Computed values

Compound  Space group  System  Theory  Remark  Result
Ga2AlPSb2  Imm2  -  DFT (r2SCAN)  doubtful  conduction-band effective mass 0.08 m_0
InCu2Sn4  R-3m  +1% biaxial strain in the (11-20) plane  HSE12  -  volume per atom 23.3 Å3/atom
Ga$_{6}$P$_{5}$As  Pmm2  -  GFN1-xTB (tight binding)  -  volume per atom 22.7 Å3/atom
LaPd4Cu  Cmmm  -  HSE12s+SOC  -  calculated electronic band gap 0.00 eV
Mg$_{3}$TaPd$_{4}$  P4/mmm  -  DFT (r2SCAN)  -  formation energy from the elements -0.59 eV atom⁻¹
LaYCu$_{2}$O$_{4}$  P-3m1  SL with (m, n) = (1, 1)  SevenNet-l3i5 (machine-learned potential)  -  bulk elastic modulus 107 GPa
Sr$_{2}$CuZnN  P4/mmm  -  hybrid DFT (HSE06)  -  electronic DOS in a window of about ±0.2 eV centered on the Fermi energy 0.577 states/eV per atom; Hill shear modulus 25.32 GPa; aggregate Young's modulus Y (VRH) 65.57 GPa; elastic modulus C$_{11}$ 99.33 GPa; elastic modulus C$_{12}$ 20.56 GPa; elastic modulus C$_{13}$ 27.87 GPa
CuZn6  Fm-3m  -  DFT (PBEsol)  -  lowest ω$_{opt}$(Γ) (< 0 if imaginary) 50.64 cm-1